formula; space group; method; remark; result
Cd30SnSe24S8(111); P-43m, cubic; r2SCAN+rVV10; may be polar; surface energy 0.82 J/m2
Cu2NiSi; I-4m2, tetragonal; DFT (r2SCAN); -; "density 7.98 g/cm³; cohesive energy 4.46 eV/atom; states at Fermi level 0.394 per eV per atom"
Ga2GeSe4; P-3m1, trigonal; r2SCAN+D4; -; net moment 0.00 μB/atom
Bi4UNb10TcO36; P-1, triclinic; DFT (r2SCAN); -; volume 13.1 Å³/atom
V5PtZn2; P-4m2; DFT (r2SCAN); -; bulk modulus 177 GPa
monoclinic RhBi2(001); -; r2SCAN+rVV10; -; surface energy 0.98 J/m2
Cu16Zn8ThGe7S32; P-42m, tetragonal; B3LYP; -; volume 20.2 Å³/atom
Hf5Zr3As2N8Te2; P3m1, trigonal; DFT (r2SCAN); -; volume 15.9 Å³/atom